First-principles data

pristine (100) surface of TiN, reaction SiH3(NSi2H6) → SiH2(NSi2H6)* + H*, 1.16 nm² of surface per supercell by r²SCAN+rVV10 => Si-H distance at the transition state (a bond that the reaction breaks) 3.23 Å, lower bound on the transition state's imaginary frequency 344 cm-1
(0001) surface of β-Si₃N₄ with 6.0 OH and 6.0 NH groups per square nanometre, reaction C4H12NSi* + H2 → C4H13NSi + H* at a full inhibitor layer of bis(dimethylamino)dimethylsilane (bound by SiMe2(NMe2)2 + H* → SiC4H12N* + C2H7N; 2.0 per nm²), 1.50 nm² of surface per supercell by r²SCAN+rVV10 (remark: the slab has a lower form) => Si-H distance at the transition state (a bond that the reaction forms) 1.74 Å, H-O distance at the transition state (a bond that the reaction forms) 1.13 Å, H-H distance at the transition state (a bond that the reaction breaks) 1.12 Å, Si-O distance at the transition state (a bond that the reaction breaks) 2.00 Å, lower bound on the transition state's imaginary frequency 876 cm-1, zero-point correction to the transition-state energy (relative to the separated reactants) 0.11 eV
H-terminated Si(110) (except at the reaction site), reaction Si2H5* + H* → SiH2* + SiH4(g) (elimination from an adsorbed fragment; the group's SiH3 leaves with the other site's H, and its Si atom bonds to that site) at two bonded surface atoms (Si-Si2H5 and Si-H), simulation box cross-sectional area: 1.25 nm2 by r²SCAN+rVV10 => Si-H distance at the transition state (a bond that the reaction forms) 1.58 Å, Si-Si distance at the transition state (a bond that the reaction forms) 2.80 Å, Si-Si distance at the transition state (a bond that the reaction breaks) 2.97 Å, Si-H distance at the transition state (a bond that the reaction breaks) 1.72 Å, lower bound on the transition state's imaginary frequency 379 cm-1
α-cristobalite SiO2(101) with 4.9 single silanols per nm², reaction O-SiH(NMe2)2* → O-SiH2(NMe2)* + MeN=CH2 (β-hydride elimination; following O-H* + SiH(NMe2)3 → O-SiH(NMe2)2* + HNMe2; the grafted Si is bonded to one O of the surface), 1.63 nm² cell by r²SCAN+rVV10 => Si-H distance at the transition state (a bond that the reaction forms) 1.63 Å, C-H distance at the transition state (a bond that the reaction breaks) 1.45 Å, Si-N distance at the transition state (a bond that the reaction breaks) 2.22 Å, lower bound on the transition state's imaginary frequency 523 cm-1
amorphous Al2O3 with 7.2 OH per nm², reaction C3H9Si* + H2 → C3H10Si + H* at a full inhibitor layer of (dimethylamino)trimethylsilane (bound by SiMe3(NMe2) + H* → SiC3H9* + C2H7N; 2.7 per nm²), 1.11 nm² cell by r²SCAN+rVV10 (remark: one patch of a glass that a learned potential made; the slab has a lower form) => Si-H distance at the transition state (a bond that the reaction forms) 1.81 Å, H-O distance at the transition state (a bond that the reaction forms) 1.04 Å, H-H distance at the transition state (a bond that the reaction breaks) 1.31 Å, Si-O distance at the transition state (a bond that the reaction breaks) 1.82 Å, lower bound on the transition state's imaginary frequency 468 cm-1